First-principles data

InPdRuSc (No. 216) by r2SCAN meta-GGA → states at the Fermi level 0.28 per eV per atom
Mg<sub>4</sub>ScCa (No. 12) by r2SCAN meta-GGA → states at the Fermi level 0.59 per eV per atom
SnAu<sub>4</sub>MgLa<sub>2</sub> (No. 164) by r2SCAN meta-GGA → states at the Fermi level 0.83 per eV per atom
Y5Br8 (C2/m) by r²SCAN+rVV10 → states at the Fermi level 0.26 per eV per atom
HgRbSb (No. 194) by r²SCAN+rVV10 → states at the Fermi level 0.030 per eV per atom
Au<sub>2</sub>Ag<sub>7</sub> (No. 162) by r2SCAN meta-GGA → states at the Fermi level 0.26 per eV per atom
Ga<sub>2</sub>ZnAg (No. 53) by r2SCAN meta-GGA → states at the Fermi level 0.30 per eV per atom
Ag<sub>2</sub>IrBa<sub>4</sub> (No. 12) by r2SCAN meta-GGA → states at the Fermi level 0.49 per eV per atom
TbPdGe (Imm2) by r2SCAN meta-GGA → states at the Fermi level 0.37 per eV per atom
Al<sub>9</sub>Pd<sub>2</sub>Y<sub>3</sub> (No. 71) by r2SCAN meta-GGA → states at the Fermi level 0.31 per eV per atom
IrNi (No. 62) by r2SCAN meta-GGA → states at the Fermi level 1.17 per eV per atom
Zn<sub>9</sub>Cu<sub>2</sub>Ba (No. 141) by r2SCAN meta-GGA → states at the Fermi level 0.30 per eV per atom